| Crystal | Case | Functional | Remark | Number of free carriers per dopant atom in the host bands |
|---|---|---|---|---|
| GaSb (space group F-43m) doped with 2.7×10²⁰ cm⁻³ C occupying 1.56% of the Ga sublattice | periodically repeated neutral impurity, at the pure host's r2SCAN+rVV10 lattice constants, SOC not included | r²SCAN | not checked against measurements; one dopant per cell can't show mixed charge states | 0.00 |
| InSb (F-43m) with Bi on 3.12% of the Sb sites (4.5×10²⁰ cm⁻³) | periodic array of neutral dopants, at the undoped r2SCAN+rVV10 lattice, no spin-orbit coupling | r²SCAN | not checked against measurements | 0.00 |
| InAs (space group F-43m) doped with 2.8×10²⁰ cm⁻³ Sb occupying 1.56% of the As sublattice | periodically repeated neutral impurity, at the pure host's r2SCAN+rVV10 lattice constants, SOC not included | LAK on r²SCAN geometries | not checked against measurements | 0.00 |
| InAlP2 (P-4m2) with C on 3.12% of the In sites (3.4×10²⁰ cm⁻³) | ordered alloy, periodic array of neutral dopants, at the undoped r2SCAN lattice, site symmetry m, no spin-orbit coupling | r²SCAN | not checked against measurements; another form is close in energy, and other methods may prefer it; one dopant per cell can't show mixed charge states | 0.00 |
| 4H-SiC (P63mc) with Ti on 2.78% of the Si sites (1.3×10²¹ cm⁻³) | periodic array of neutral dopants, site beside 4 C (quasi-cubic), at the undoped r2SCAN lattice, site symmetry 3m, no spin-orbit coupling | TASK on r²SCAN geometries | not checked against measurements; another form is close in energy, and other methods may prefer it | 0.00 |
| 2H-WSe2 (P63/mmc) with a substitutional Fe_W density of 6.7×10²⁰ cm⁻³ (4.17% of the W sublattice) | bulk layered host, neutral dopant superlattice, pristine r2SCAN+rVV10 lattice constants, dopant site symmetry -6m2, without spin-orbit coupling | TASK on r²SCAN+rVV10 geometries | not checked against measurements; another form is close in energy, and other methods may prefer it; one dopant per cell can't show mixed charge states | 0.00 |
| rutile GeO2 (P42/mnm) with a 2.08% Ce fraction on the Ge sublattice (7.5×10²⁰ cm⁻³) | periodic array of neutral dopants, undoped r2SCAN lattice, site symmetry mmm, no SOC | TASK on r²SCAN geometries | not checked against measurements; another form is close in energy, and other methods may prefer it | 0.00 |
| Pb-doped 3C-SiC (F-43m, 7.6×10²⁰ cm⁻³, 1.56% of Si sites substituted) | neutral dopants in a periodic supercell, undoped r2SCAN lattice parameters, without SOC | LAK on r²SCAN geometries | not checked against measurements | 0.00 |
| 4H-SiC:In (P63mc, 0.781% of C sites, [In] = 3.8×10²⁰ cm⁻³) | charge-neutral periodic doping, hexagonal site bonded to 4 silicon atoms, cell fixed to the undoped r2SCAN lattice, dopant site symmetry 3m, no spin-orbit interaction | r²SCAN | not checked against measurements; another form is close in energy, and other methods may prefer it; one dopant per cell can't show mixed charge states | 0.00 |
| 4H-SiC:Se (P63mc, 1.56% of Si sites, [Se] = 7.6×10²⁰ cm⁻³) | uncharged dopants in a regular array, each on a quasi-cubic site next to 4 carbon atoms, r2SCAN lattice as before doping, 3m symmetry at the dopant, SOC ignored | LAK on r²SCAN geometries | not checked against measurements; another form is close in energy, and other methods may prefer it; one dopant per cell can't show mixed charge states | 0.00 |
| InP (space group F-43m) doped with 3.1×10²⁰ cm⁻³ C occupying 1.56% of the In sublattice | supercell with periodic neutral dopants, lattice constants from r2SCAN+rVV10 for the undoped host, 3m site, no spin-orbit | TASK on r²SCAN geometries | not checked against measurements; another form is close in energy, and other methods may prefer it; one dopant per cell can't show mixed charge states | 0.00 |
| InAs (space group F-43m) doped with 2.8×10²⁰ cm⁻³ P occupying 1.56% of the As sublattice | periodically repeated neutral impurity, at the pure host's r2SCAN+rVV10 lattice constants, SOC not included | LAK on r²SCAN geometries | not checked against measurements | 0.00 |